Nb_6 cluster on the clean TaC(100) surface, energetically best arrangement flat on the substrate / r2SCAN+rVV10 (remark: the program warned about an electronic state) / minimum Nb-Nb interatomic distance in the cluster 2.51 Å / distance to the nearest surface C atom 2.05 Å / total Bader charge of the cluster 1.82 e / net spin magnetization of the cluster by Hirshfeld partitioning 3.2 Bohr magnetons / adhesion energy relative to the free cluster frozen in its supported geometry (positive = bound) 20.91 eV